First-principles data

According to SCAN, InAl4P5 (R3m) (-3% uniaxial strain along [0001]) has a theoretical minimum direct band gap of 2.348 eV.